DFT results

## 6-atom Ru cluster on α-cristobalite SiO2(101) with 4.9 F per 100 Å², lowest-energy 3D or upright configuration
r2SCAN+rVV10 results
closest Ru···Ru contact within the cluster: 2.21 Å
shortest interatomic distance to O in the surface: 2.11 Å
cluster net charge from Bader analysis: 0.47 e
net spin magnetisation of the cluster by Hirshfeld partitioning: 3.9 μB
cluster/support interaction energy with the isolated cluster kept at its adsorbed geometry (positive for attraction): 1.90 eV